{"formula": "antimony-doped 2H-WS2 (P63/mmc) at a doping level of 7.7×10²⁰ atoms/cm³ (2.08% S-site substitution)", "case": "bulk layered crystal, periodic array of neutral dopants, at the undoped r2SCAN+rVV10 lattice", "xc": "r2SCAN+rVV10", "remark": "not checked against measurements", "mean linear lattice strain if the cell were freed [%]": 0.240, "lattice strain along c if the cell were freed [%]": 0.149, "lattice strain perpendicular to c if the cell were freed [%]": 0.285, "linear lattice strain per dopant density [Å³]": 3.13, "theoretical change in the band gap from the dopants' lattice strain alone [eV]": 0.004}
{"formula": "Cd-substituted GaAlAs2 (P-4m2, 12.5% of the Ga sublattice, dopant concentration 1.4×10²¹ cm⁻³)", "case": "ordered alloy, periodic array of neutral dopants, at the undoped r2SCAN lattice", "xc": "DFT-r2SCAN", "remark": "not checked against measurements", "mean linear lattice strain if the cell were freed [%]": 0.412, "lattice strain along c if the cell were freed [%]": 0.396, "lattice strain perpendicular to c if the cell were freed [%]": 0.421, "linear lattice strain per dopant density [Å³]": 3.01, "theoretical change in the band gap from the dopants' lattice strain alone [eV]": -0.039}
{"formula": "rutile GeO2 (P42/mnm) with Mo on 6.25% of the Ge sites (2.2×10²¹ cm⁻³)", "case": "periodic array of neutral dopants, at the undoped r2SCAN lattice", "xc": "DFT-r2SCAN", "remark": "not checked against measurements", "mean linear lattice strain if the cell were freed [%]": 0.517, "lattice strain along c if the cell were freed [%]": 0.784, "lattice strain perpendicular to c if the cell were freed [%]": 0.384, "linear lattice strain per dopant density [Å³]": 2.31, "theoretical change in the band gap from the dopants' lattice strain alone [eV]": -0.233}
{"formula": "ZnO (P63mc) with Mn on 2.78% of the Zn sites (1.2×10²¹ cm⁻³)", "case": "periodic array of neutral dopants, at the undoped r2SCAN lattice", "xc": "DFT-r2SCAN", "remark": "not checked against measurements", "mean linear lattice strain if the cell were freed [%]": 0.104, "lattice strain along c if the cell were freed [%]": 0.095, "lattice strain perpendicular to c if the cell were freed [%]": 0.109, "linear lattice strain per dopant density [Å³]": 0.89, "theoretical change in the band gap from the dopants' lattice strain alone [eV]": -0.004}
{"formula": "cubic ZnS (F-43m) with a 6.25% Al fraction on the Zn sublattice (1.6×10²¹ cm⁻³)", "case": "periodic array of neutral dopants, at the undoped r2SCAN lattice", "xc": "DFT-r2SCAN", "remark": "not checked against measurements; rough, as the carriers share unlike valleys", "mean linear lattice strain if the cell were freed [%]": 0.346, "linear lattice strain per dopant density [Å³]": 2.16, "theoretical change in the band gap from the dopants' lattice strain alone [eV]": -0.048}
{"formula": "AlP (F-43m) with C on 6.25% of the Al sites (1.5×10²¹ cm⁻³)", "case": "periodic array of neutral dopants, at the undoped r2SCAN lattice", "xc": "DFT-r2SCAN", "remark": "not checked against measurements", "mean linear lattice strain if the cell were freed [%]": -1.163, "linear lattice strain per dopant density [Å³]": -7.65, "theoretical change in the band gap from the dopants' lattice strain alone [eV]": -0.062}
{"formula": "Sn-substituted InAlP2 (P-4m2, 12.5% of the In sublattice, dopant concentration 1.4×10²¹ cm⁻³)", "case": "ordered alloy, periodic array of neutral dopants, at the undoped r2SCAN lattice", "xc": "DFT-r2SCAN", "remark": "not checked against measurements; rough, as the carriers share unlike valleys", "mean linear lattice strain if the cell were freed [%]": 0.110, "lattice strain along c if the cell were freed [%]": 0.591, "lattice strain perpendicular to c if the cell were freed [%]": -0.130, "linear lattice strain per dopant density [Å³]": 0.81, "theoretical change in the band gap from the dopants' lattice strain alone [eV]": -0.019}
{"formula": "AlP (F-43m) with C replacing 1.56% of the P atoms (3.8×10²⁰ cm⁻³)", "case": "periodic array of neutral dopants, at the undoped r2SCAN lattice", "xc": "DFT-r2SCAN", "remark": "not checked against measurements", "mean linear lattice strain if the cell were freed [%]": -0.267, "linear lattice strain per dopant density [Å³]": -7.03, "theoretical change in the band gap from the dopants' lattice strain alone [eV]": -0.014}
{"formula": "phosphorus-doped 2H-WSe2 (P63/mmc) at a doping level of 6.7×10²⁰ atoms/cm³ (2.08% Se-site substitution)", "case": "bulk layered crystal, periodic array of neutral dopants, at the undoped r2SCAN+rVV10 lattice", "xc": "r2SCAN+rVV10", "remark": "not checked against measurements; rough, as the carriers share unlike valleys", "mean linear lattice strain if the cell were freed [%]": -0.179, "lattice strain along c if the cell were freed [%]": -0.732, "lattice strain perpendicular to c if the cell were freed [%]": 0.097, "linear lattice strain per dopant density [Å³]": -2.67, "theoretical change in the band gap from the dopants' lattice strain alone [eV]": -0.036}
{"formula": "phosphorus-doped 2H-MoS2 (P63/mmc) at a doping level of 5.8×10²⁰ atoms/cm³ (1.56% S-site substitution)", "case": "bulk layered crystal, periodic array of neutral dopants, at the undoped r2SCAN+rVV10 lattice", "xc": "r2SCAN+rVV10", "remark": "not checked against measurements", "mean linear lattice strain if the cell were freed [%]": -0.141, "lattice strain along c if the cell were freed [%]": -0.709, "lattice strain perpendicular to c if the cell were freed [%]": 0.142, "linear lattice strain per dopant density [Å³]": -2.45, "theoretical change in the band gap from the dopants' lattice strain alone [eV]": -0.041}
{"formula": "GaP (F-43m) with a substitutional germanium concentration of 1.5×10²¹ cm⁻³ (6.25% of the phosphorus sublattice)", "case": "periodic array of neutral dopants, at the undoped r2SCAN lattice", "xc": "DFT-r2SCAN", "remark": "not checked against measurements", "mean linear lattice strain if the cell were freed [%]": 0.274, "linear lattice strain per dopant density [Å³]": 1.77, "theoretical change in the band gap from the dopants' lattice strain alone [eV]": 0.014}
{"formula": "GaSb (F-43m) with Te on 6.25% of the Sb sites (1.1×10²¹ cm⁻³)", "case": "periodic array of neutral dopants, at the undoped r2SCAN+rVV10 lattice", "xc": "DFT-r2SCAN", "remark": "rough, as the carriers share unlike valleys", "mean linear lattice strain if the cell were freed [%]": 0.408, "linear lattice strain per dopant density [Å³]": 3.71}